{"formula": "Ga₄GeSb₂Te", "sg": "I4̄2m, no. 121", "xc": "strained cells' levels (r2SCAN, without spin-orbit coupling)", "hole deformation potential Ξ_h [eV]": 2.0}
{"formula": "ordered Sr₁.₅Ca₀.₅NCl(101) surface", "sg": "Cm, no. 8", "xc": "DFT (r2SCAN)", "surface energy σ [J m-2]": 0.50}
{"formula": "YRuCu", "sg": "Pnma, no. 62", "xc": "DFT (r2SCAN)", "theoretical density [g cm⁻³]": 7.83, "formation energy ΔE_cp relative to the most competing phases [meV/atom]": 207, "cohesive energy E_c [eV atom⁻¹]": 4.85, "density of states at the Fermi level [per eV per atom]": 0.45}
{"formula": "AgCd₂InS₄", "sg": "Cm, no. 8", "xc": "DD-r2SCANH with spin-orbit coupling", "calculated bandgap energy [eV]": 1.59}
{"formula": "chalcopyrite CuGaS₂", "xc": "perturbation theory (r2SCAN)", "optical dielectric constant (AMSET input)": 7.4}
{"formula": "BaPtGe", "sg": "P2₁3, no. 198", "xc": "r2SCAN, from the optical spectrum", "intraband plasma energy ħω_p [eV]": 2.43}
{"formula": "BaTa₂O₃(PO₄)₂", "sg": "R3̄c, no. 167", "xc": "DFT (r2SCAN)", "r2SCAN phonon thermal conductivity in the a direction at 300 K from Boltzmann transport theory [W m-1 K-1]": 2.05, "lattice contribution to the thermal conductivity along b at 300 K (Boltzmann transport, r2SCAN meta-GGA) [W m-1 K-1]": 2.05, "lattice thermal conductivity along [001] at 300 K obtained by solving the BTE with r2SCAN force constants [W m-1 K-1]": 1.29, "Λ at κ_cum/κ_L = 0.5 (r2SCAN phonon BTE, 300 K) [nm]": 7.2, "Tr(κ_L)/3 of the isotopically pure material at 300 K (BTE, r2SCAN functional) [W m-1 K-1]": 1.81, "Γ_4ph/Γ_total of heat-carrying phonons at 300 K (r2SCAN, BTE) [%]": 17.8}
{"formula": "SrAg₆Sn₂(102) surface", "sg": "P4/mmm, no. 123", "xc": "DFT (r2SCAN)", "work function Φ [eV]": 4.01}
{"formula": "Ag4(SO4)Te", "sg": "P213", "xc": "DFT (r2SCAN)", "shear modulus of elasticity [GPa]": 16, "elastic modulus [GPa]": 43}
{"formula": "monoclinic Gd₂MoO₆", "xc": "r2SCAN+U", "shear modulus of elasticity [GPa]": 55, "elastic modulus [GPa]": 143}
{"formula": "Sc₂ZnSi₂(112) surface", "sg": "C2/m, no. 12", "xc": "DFT (r2SCAN)", "surface energy σ [J m-2]": 1.28}
{"formula": "Ba₄GaSn₃", "sg": "Pmm2, no. 25", "xc": "DFT (r2SCAN)", "enthalpy of formation [eV atom⁻¹]": -0.75}
{"formula": "Pd₉ZnSb₂", "sg": "P4/mmm, no. 123", "xc": "DFT (r2SCAN)", "cell volume per atom [Å³ per atom]": 15.7}
{"formula": "Mg2Pd3In3", "sg": "R-3m", "xc": "DFT (r2SCAN)", "shear modulus of elasticity [GPa]": 30, "elastic modulus [GPa]": 80}
{"formula": "W₂FeB₂(112) surface", "sg": "Immm, no. 71", "xc": "DFT (r2SCAN)", "work function Φ [eV]": 4.92}
{"formula": "FeAlSi", "sg": "I4mm, no. 107", "xc": "DFT (r2SCAN)", "shear modulus of elasticity [GPa]": 105, "elastic modulus [GPa]": 259}